Simulation summary

Q: What does transition-state theory with Eckart tunneling on PBE0-D3(BJ)//ωB97X-D3(BJ) give for the gas-phase abstraction Mo((CH3)3CN)2(N(CH3)2)2 + CH3 → Mo((CH3)3CN)2(CH3NCH2)(N(CH3)2) + CH4 (remark: not checked against measurements)?
A: The log10 k_HPL at 100 °C (k in cm³/molecule/s) is -15.6, the log10 k_HPL at 200 °C (k in cm³/molecule/s) is -15.2, the log10 k_HPL at 300 °C (k in cm³/molecule/s) is -14.9 and the log10 k_HPL at 400 °C (k in cm³/molecule/s) is -14.7.

Q: What does transition-state theory with Eckart tunneling on ωB97M-V//ωB97X-D3(BJ) give for the gas-phase reaction BCl3 + PH3 → BCl2PH2 + HCl (remark: this method missed its lab check on rates)?
A: The log10 k_HPL at 100 °C (k in cm³/molecule/s) is -32.2, the log10 k_HPL at 200 °C (k in cm³/molecule/s) is -28.1, the log10 k_HPL at 300 °C (k in cm³/molecule/s) is -25.3 and the log10 k_HPL at 400 °C (k in cm³/molecule/s) is -23.4.

Task: estimate the transition-state theory with Eckart tunneling on PBE0-D3(BJ)//ωB97X-D3(BJ) result for the gas-phase reaction Ru(acac)2(CO) + SiH3NHSiH3 → RuH(N(SiH3)2)(acac)2(CO) (second reactant: a molecular model of an imide bridge; surface modeled: silicon nitride; acac: acetylacetonate) (remark: not checked against measurements).
Answer: log10 k_HPL at 100 °C (k in cm³/molecule/s) -32.6, log10 k_HPL at 200 °C (k in cm³/molecule/s) -29.1, log10 k_HPL at 300 °C (k in cm³/molecule/s) -26.8 and log10 k_HPL at 400 °C (k in cm³/molecule/s) -25.2

Task: estimate the transition-state theory with Eckart tunneling on PW6B95-D3(BJ)//ωB97X-D3(BJ) result for the bimolecular gas-phase abstraction step SiCl3 + MoO2F2 → SiCl3F + MoO2F (remark: not checked against measurements; overstated, as the saddle lies below the reactants).
Answer: log10 k_HPL at 100 °C (k in cm³/molecule/s) -15.5, log10 k_HPL at 200 °C (k in cm³/molecule/s) -15.4, log10 k_HPL at 300 °C (k in cm³/molecule/s) -15.4 and log10 k_HPL at 400 °C (k in cm³/molecule/s) -15.3

Task: estimate the transition-state theory with Eckart tunneling on PW6B95-D3(BJ)//ωB97X-D3(BJ) result for the gas-phase reaction SiHCl2N(CH3)2 + HCl → SiCl3N(CH3)2 + H2 (remark: the same calculation in ωB97M-V missed its lab check on rates).
Answer: log10 k_HPL at 100 °C (k in cm³/molecule/s) -34.0, log10 k_HPL at 200 °C (k in cm³/molecule/s) -29.7, log10 k_HPL at 300 °C (k in cm³/molecule/s) -26.8 and log10 k_HPL at 400 °C (k in cm³/molecule/s) -24.8

Q: What does transition-state theory with Eckart tunneling on ωB97M-V//ωB97X-D3(BJ) give for the gas-phase protolysis Al(N(CH3)2)3 + CH3SH → Al(N(CH3)2)2(CH3S) + HN(CH3)2 (remark: this method missed its lab check on rates; overstated, as the saddle lies below the reactants)?
A: The log10 k_HPL at 100 °C (k in cm³/molecule/s) is -13.0, the log10 k_HPL at 200 °C (k in cm³/molecule/s) is -13.3, the log10 k_HPL at 300 °C (k in cm³/molecule/s) is -13.4 and the log10 k_HPL at 400 °C (k in cm³/molecule/s) is -13.5.

Task: estimate the transition-state theory with Eckart tunneling on ωB97M-V//ωB97X-D3(BJ) result for the gas-phase reaction of ZrCl4 with (CH3)3CNH2 to form Zr((CH3)3CNH)Cl3 by proton transfer and HCl elimination (remark: this method missed its lab check on rates).
Answer: log10 k_HPL at 100 °C (k in cm³/molecule/s) -21.3, log10 k_HPL at 200 °C (k in cm³/molecule/s) -19.7, log10 k_HPL at 300 °C (k in cm³/molecule/s) -18.7 and log10 k_HPL at 400 °C (k in cm³/molecule/s) -18.0

Task: estimate the transition-state theory with Eckart tunneling on r²SCAN-D4//ωB97X-D3(BJ) result for the gas-phase abstraction ScCp2Cl + H → ScCp2 + HCl (remark: not checked against measurements).
Answer: log10 k_HPL at 100 °C (k in cm³/molecule/s) -16.0, log10 k_HPL at 200 °C (k in cm³/molecule/s) -14.3, log10 k_HPL at 300 °C (k in cm³/molecule/s) -13.4 and log10 k_HPL at 400 °C (k in cm³/molecule/s) -12.9

Q: What does transition-state theory with Eckart tunneling on PBE0-D3(BJ)//ωB97X-D3(BJ) give for the gas-phase insertion Pt(MeCp)(CH3)3 + GeH2 → Pt(GeH2CH3)(MeCp)(CH3)2 (remark: the same calculation in ωB97M-V missed its lab check on rates; part of the path wasn't followed, so the barrier may be higher; overstated, as the saddle lies below the reactants; may be far slower at low pressure)?
A: The log10 k_HPL at 100 °C (k in cm³/molecule/s) is -10.3, the log10 k_HPL at 200 °C (k in cm³/molecule/s) is -11.1, the log10 k_HPL at 300 °C (k in cm³/molecule/s) is -11.6 and the log10 k_HPL at 400 °C (k in cm³/molecule/s) is -11.9.

Q: What does transition-state theory with Eckart tunneling on PW6B95-D3(BJ)//ωB97X-D3(BJ) give for the gas-phase reaction of RhCl(PF3)2 with (CH3)2NNH2 to form Rh(CH3N(CH3)NH)(PF3)2 by proton transfer and HCl elimination (remark: the same calculation in ωB97M-V missed its lab check on rates; overstated, as the saddle lies below the reactants; the pair may be trapped as a complex)?
A: The log10 k_HPL at 100 °C (k in cm³/molecule/s) is -10.4, the log10 k_HPL at 200 °C (k in cm³/molecule/s) is -11.6, the log10 k_HPL at 300 °C (k in cm³/molecule/s) is -12.4 and the log10 k_HPL at 400 °C (k in cm³/molecule/s) is -12.9.

Task: estimate the transition-state theory with Eckart tunneling on r²SCAN-D4//ωB97X-D3(BJ) result for the gas-phase ligand exchange SiH3N(CH3)2 + SnCl4 → SiH2ClN(CH3)2 + SnHCl3 (remark: not checked against measurements).
Answer: log10 k_HPL at 100 °C (k in cm³/molecule/s) -25.0, log10 k_HPL at 200 °C (k in cm³/molecule/s) -22.9, log10 k_HPL at 300 °C (k in cm³/molecule/s) -21.5 and log10 k_HPL at 400 °C (k in cm³/molecule/s) -20.5

Q: What does transition-state theory with Eckart tunneling on r²SCAN-D4//ωB97X-D3(BJ) give for the gas-phase abstraction Ti(N(CH3)2)2Cl2 + O → Ti(CH3NCH2)(N(CH3)2)Cl2 + OH (remark: not checked against measurements; in ωB97M-V at 300 °C it's limited by collisions, so only an upper bound; overstated, as the saddle lies below the reactants; the pair may be trapped as a complex)?
A: The log10 k_HPL at 100 °C (k in cm³/molecule/s) is -9.2, the log10 k_HPL at 200 °C (k in cm³/molecule/s) is -9.2, the log10 k_HPL at 300 °C (k in cm³/molecule/s) is -9.1 and the log10 k_HPL at 400 °C (k in cm³/molecule/s) is -9.1.

Q: What does transition-state theory with Eckart tunneling on PBE0-D3(BJ)//ωB97X-D3(BJ) give for the gas-phase ligand-exchange reaction Sn(CH3)4 + Si2H6 → SnH(CH3)3 + CH3SiH2SiH3 (remark: not checked against measurements)?
A: The log10 k_HPL at 100 °C (k in cm³/molecule/s) is -46.5, the log10 k_HPL at 200 °C (k in cm³/molecule/s) is -39.6, the log10 k_HPL at 300 °C (k in cm³/molecule/s) is -35.2 and the log10 k_HPL at 400 °C (k in cm³/molecule/s) is -32.0.

Q: What does transition-state theory with Eckart tunneling on r²SCAN-D4//ωB97X-D3(BJ) give for the gas-phase ligand exchange CoCp2 + Al(CH3)3 → Co(CH3)Cp + Al(CH3)2Cp (remark: not checked against measurements; in ωB97M-V at 300 °C it's limited by the products' separation, so only an upper bound; needs a change of spin, so may be far slower; another path, which needs no crossing of spins, may set the rate)?
A: The log₁₀(k∞/cm³ molecule⁻¹ s⁻¹) at 100 °C for the quartet pathway is -27.4, the log₁₀(k∞/cm³ molecule⁻¹ s⁻¹) at 200 °C for the quartet pathway is -23.2, the log₁₀(k∞/cm³ molecule⁻¹ s⁻¹) at 300 °C for the quartet pathway is -20.5 and the log₁₀(k∞/cm³ molecule⁻¹ s⁻¹) at 400 °C for the quartet pathway is -19.0.

Task: estimate the transition-state theory with Eckart tunneling on ωB97M-V//ωB97X-D3(BJ) result for the gas-phase ligand exchange GeH4 + Al(N(CH3)2)3 → GeH3N(CH3)2 + AlH(N(CH3)2)2 (remark: not checked against measurements).
Answer: log10 k_HPL at 100 °C (k in cm³/molecule/s) -21.7, log10 k_HPL at 200 °C (k in cm³/molecule/s) -20.0, log10 k_HPL at 300 °C (k in cm³/molecule/s) -18.9 and log10 k_HPL at 400 °C (k in cm³/molecule/s) -18.0

Task: estimate the transition-state theory with Eckart tunneling on r²SCAN-D4//ωB97X-D3(BJ) result for the gas-phase reaction Ru(dmpd)2 + SiH(NH2)3 → RuH(dmpd) + Si(NH2)3(CH(C(CH2)(CH3))2) (second reactant: a molecular model of a hydride on nitride; surface modeled: silicon nitride; dmpd: 2,4-dimethylpentadienyl) (remark: not checked against measurements; another of the model's groups binds in the highest saddle, which may lie too low).
Answer: log10 k_HPL at 100 °C (k in cm³/molecule/s) -40.9, log10 k_HPL at 200 °C (k in cm³/molecule/s) -34.0, log10 k_HPL at 300 °C (k in cm³/molecule/s) -30.7 and log10 k_HPL at 400 °C (k in cm³/molecule/s) -28.4

Task: estimate the transition-state theory with Eckart tunneling on ωB97M-V//ωB97X-D3(BJ) result for the gas-phase oxidative addition Ir(hfac)(CO)2 + Si2H6 → Ir(SiH3)2(hfac)(CO)2 (hfac: hexafluoroacetylacetonate) (remark: this method missed its lab check on rates; may be far slower at low pressure).
Answer: log10 k_HPL at 100 °C (k in cm³/molecule/s) -25.3, log10 k_HPL at 200 °C (k in cm³/molecule/s) -23.1, log10 k_HPL at 300 °C (k in cm³/molecule/s) -21.7 and log10 k_HPL at 400 °C (k in cm³/molecule/s) -20.6

Task: estimate the transition-state theory with Eckart tunneling on ωB97M-V//ωB97X-D3(BJ) result for the gas-phase reaction TiFI3 + HI → TiI4 + HF (remark: this method missed its lab check on rates).
Answer: log10 k_HPL at 100 °C (k in cm³/molecule/s) -24.7, log10 k_HPL at 200 °C (k in cm³/molecule/s) -22.4, log10 k_HPL at 300 °C (k in cm³/molecule/s) -20.9 and log10 k_HPL at 400 °C (k in cm³/molecule/s) -19.8

Q: What does transition-state theory with Eckart tunneling on r²SCAN-D4//ωB97X-D3(BJ) give for the gas-phase oxidative addition RuCl4 + H2O → RuH(OH)Cl4 (remark: the same calculation in ωB97M-V missed its lab check on rates; a ground state's spin is unsure; spin-contaminated; needs a change of spin, so may be far slower; may be far slower at low pressure; a path in another spin may be far faster)?
A: The log₁₀ k∞ at 100 °C (triplet PES, k∞ in cm³ molec⁻¹ s⁻¹) is -39.9, the log₁₀ k∞ at 200 °C (triplet PES, k∞ in cm³ molec⁻¹ s⁻¹) is -33.8, the log₁₀ k∞ at 300 °C (triplet PES, k∞ in cm³ molec⁻¹ s⁻¹) is -29.7 and the log₁₀ k∞ at 400 °C (triplet PES, k∞ in cm³ molec⁻¹ s⁻¹) is -26.9.

Task: estimate the transition-state theory with Eckart tunneling on r²SCAN-D4//ωB97X-D3(BJ) result for the gas-phase protolysis SiCl2(NH2)2 + NH3 → SiCl(NH2)3 + HCl (remark: the same calculation in ωB97M-V missed its lab check on rates).
Answer: log10 k_HPL at 100 °C (k in cm³/molecule/s) -14.5, log10 k_HPL at 200 °C (k in cm³/molecule/s) -13.8, log10 k_HPL at 300 °C (k in cm³/molecule/s) -13.6 and log10 k_HPL at 400 °C (k in cm³/molecule/s) -13.6

Task: estimate the transition-state theory with Eckart tunneling on PBE0-D3(BJ)//ωB97X-D3(BJ) result for the gas-phase protolysis Ru(acac)3 + HCl → Ru(acac)2Cl + Hacac (Hacac: acetylacetone (enol), acac: acetylacetonate) (remark: the same calculation in ωB97M-V missed its lab check on rates).
Answer: log10 k_HPL at 100 °C (k in cm³/molecule/s) -24.8, log10 k_HPL at 200 °C (k in cm³/molecule/s) -22.5, log10 k_HPL at 300 °C (k in cm³/molecule/s) -21.0 and log10 k_HPL at 400 °C (k in cm³/molecule/s) -19.9

Task: estimate the transition-state theory with Eckart tunneling on PBE0-D3(BJ)//ωB97X-D3(BJ) result for the gas-phase ligand exchange Ti(CH3)Cl3 + SiH2Cl2 → TiH(CH3)Cl2 + SiHCl3 (remark: not checked against measurements).
Answer: log10 k_HPL at 100 °C (k in cm³/molecule/s) -30.1, log10 k_HPL at 200 °C (k in cm³/molecule/s) -26.9, log10 k_HPL at 300 °C (k in cm³/molecule/s) -24.8 and log10 k_HPL at 400 °C (k in cm³/molecule/s) -23.3

Task: estimate the transition-state theory with Eckart tunneling on ωB97M-V//ωB97X-D3(BJ) result for the gas-phase protolysis SiBr2I2 + HI → SiBrI3 + HBr (remark: this method missed its lab check on rates).
Answer: log10 k_HPL at 100 °C (k in cm³/molecule/s) -38.8, log10 k_HPL at 200 °C (k in cm³/molecule/s) -33.4, log10 k_HPL at 300 °C (k in cm³/molecule/s) -29.9 and log10 k_HPL at 400 °C (k in cm³/molecule/s) -27.4

Task: estimate the transition-state theory with Eckart tunneling on PBE0-D3(BJ)//ωB97X-D3(BJ) result for the gas-phase reaction NbHCl4 + H2 → NbH2Cl3 + HCl (remark: the same calculation in ωB97M-V missed its lab check on rates).
Answer: log10 k_HPL at 100 °C (k in cm³/molecule/s) -28.4, log10 k_HPL at 200 °C (k in cm³/molecule/s) -24.9, log10 k_HPL at 300 °C (k in cm³/molecule/s) -22.6 and log10 k_HPL at 400 °C (k in cm³/molecule/s) -21.0

Task: estimate the transition-state theory with Eckart tunneling on PW6B95-D3(BJ)//ωB97X-D3(BJ) result for the gas-phase abstraction NbH3Cp2 + NH2 → NbH2Cp2 + NH3 (remark: not checked against measurements; overstated, as the saddle lies below the reactants).
Answer: log10 k_HPL at 100 °C (k in cm³/molecule/s) -11.0, log10 k_HPL at 200 °C (k in cm³/molecule/s) -11.3, log10 k_HPL at 300 °C (k in cm³/molecule/s) -11.5 and log10 k_HPL at 400 °C (k in cm³/molecule/s) -11.6

Task: estimate the transition-state theory with Eckart tunneling on r²SCAN-D4//ωB97X-D3(BJ) result for the gas-phase reaction Si(CH3)3(OCH3) + CH3OH → Si(CH3)2(OCH3)2 + CH4 (remark: the same calculation in ωB97M-V missed its lab check on rates).
Answer: log10 k_HPL at 100 °C (k in cm³/molecule/s) -36.5, log10 k_HPL at 200 °C (k in cm³/molecule/s) -32.0, log10 k_HPL at 300 °C (k in cm³/molecule/s) -29.0 and log10 k_HPL at 400 °C (k in cm³/molecule/s) -26.8

Task: estimate the transition-state theory with Eckart tunneling on PW6B95-D3(BJ)//ωB97X-D3(BJ) result for the gas-phase reaction BCl3 + CH3SH → BCl2SCH3 + HCl (remark: the same calculation in ωB97M-V missed its lab check on rates).
Answer: log10 k_HPL at 100 °C (k in cm³/molecule/s) -22.9, log10 k_HPL at 200 °C (k in cm³/molecule/s) -21.0, log10 k_HPL at 300 °C (k in cm³/molecule/s) -19.8 and log10 k_HPL at 400 °C (k in cm³/molecule/s) -18.8

Task: estimate the transition-state theory with Eckart tunneling on ωB97M-V//ωB97X-D3(BJ) result for the gas-phase ligand exchange MoH3Cl2 + SiH4 → MoH4Cl + SiH3Cl (remark: not checked against measurements; a lower saddle may exist).
Answer: log10 k_HPL at 100 °C (k in cm³/molecule/s) -22.4, log10 k_HPL at 200 °C (k in cm³/molecule/s) -20.5, log10 k_HPL at 300 °C (k in cm³/molecule/s) -19.2 and log10 k_HPL at 400 °C (k in cm³/molecule/s) -18.2

Task: estimate the transition-state theory with Eckart tunneling on PBE0-D3(BJ)//ωB97X-D3(BJ) result for the gas-phase oxygen transfer TaHCp2 + N2O → TaH(O)Cp2 + N2 (remark: the same calculation in ωB97M-V missed its lab check on rates; needs a change of spin, so may be far slower; another path, which needs no crossing of spins, may set the rate; overstated, as the saddle lies below the reactants; strong spin-orbit coupling is left out; a far lower saddle may exist).
Answer: log10 of the singlet-channel high-pressure limiting rate coefficient in cm³ molecule⁻¹ s⁻¹ at 100 °C -14.6, log10 of the singlet-channel high-pressure limiting rate coefficient in cm³ molecule⁻¹ s⁻¹ at 200 °C -14.6, log10 of the singlet-channel high-pressure limiting rate coefficient in cm³ molecule⁻¹ s⁻¹ at 300 °C -14.6 and log10 of the singlet-channel high-pressure limiting rate coefficient in cm³ molecule⁻¹ s⁻¹ at 400 °C -14.6

Q: What does transition-state theory with Eckart tunneling on PW6B95-D3(BJ)//ωB97X-D3(BJ) give for the gas-phase reaction W(CH3O)Br4 + CH3OH → W(CH3O)2Br3 + HBr (remark: the same calculation in ωB97M-V missed its lab check on rates; overstated, as the saddle lies below the reactants; strong spin-orbit coupling is left out)?
A: The log10 k_HPL at 100 °C (k in cm³/molecule/s) is -13.6, the log10 k_HPL at 200 °C (k in cm³/molecule/s) is -13.9, the log10 k_HPL at 300 °C (k in cm³/molecule/s) is -14.1 and the log10 k_HPL at 400 °C (k in cm³/molecule/s) is -14.2.

Task: estimate the transition-state theory with Eckart tunneling on PW6B95-D3(BJ)//ωB97X-D3(BJ) result for the gas-phase protolysis Ru(EtCp)(dmpd) + HI → Ru(dmpd)I + EtCpH (EtCpH: 1-ethylcyclopentadiene, dmpd: 2,4-dimethylpentadienyl) (remark: the same calculation in ωB97M-V missed its lab check on rates; a structure keeps a stray imaginary mode; a lower saddle may exist).
Answer: log10 k_HPL at 100 °C (k in cm³/molecule/s) -34.4, log10 k_HPL at 200 °C (k in cm³/molecule/s) -30.0, log10 k_HPL at 300 °C (k in cm³/molecule/s) -27.1 and log10 k_HPL at 400 °C (k in cm³/molecule/s) -25.0

Q: What does transition-state theory with Eckart tunneling on PBE0-D3(BJ)//ωB97X-D3(BJ) give for the gas-phase OA reaction Ir(acac)(cod) + SiH2Cl2 ⟶ Ir(SiH2Cl)Cl(acac)(cod) (acac: acetylacetonate, cod: 1,5-cyclooctadiene) (remark: the same calculation in ωB97M-V missed its lab check on rates; may be far slower at low pressure)?
A: The log10 k_HPL at 100 °C (k in cm³/molecule/s) is -21.0, the log10 k_HPL at 200 °C (k in cm³/molecule/s) is -20.0, the log10 k_HPL at 300 °C (k in cm³/molecule/s) is -19.2 and the log10 k_HPL at 400 °C (k in cm³/molecule/s) is -18.7.